We ran r2SCAN on TiTaSi in P4/nmm, no. 129 and found that its ΔHf is -0.55 eV per atom.
When Hg2GeTe4 in I-4 is calculated with r2SCAN, the electron band mass is 0.06 m_e.
We ran r2SCAN+rVV10 on Ge4SiC5 in R3m, no. 160 and found that its cell volume per atom is 12.6 A^3/atom.
When In6K in Pm-3m, no. 221 is calculated with LDA, the cell volume per atom is 43.7 A^3/atom.
We ran HSE06 on TaMn2P2 in I4/mmm and found that its density of states within about 0.2 eV of the Fermi energy is 0.482 states/eV per atom.
We ran r2SCAN on ErNaO2 in I4_1/amd, no. 141 and found that its max. atomic spin moment ms is 2.920 μ_B.
When t-ZrO2 (strained +1.5% in shear between [001] and [110]) is calculated with r2SCAN, the total energy per atom referenced to zero strain is 0.256 meV per atom and the shear stress σs is 0.448 GPa.
When AlSc2YC in P4/mmm, no. 123 is calculated with MACE-MPA-0 (machine-learned potential), the elastic stiffness constant C44 is 72.47 GPa, the ν (Hill average) is 0.179, the longitudinal wave speed cL in a polycrystal is 7.215 km s⁻¹, the speed of sound (shear waves, polycrystal) is 4.510 km s⁻¹ and the ΘD (elastic) is 547.5 K.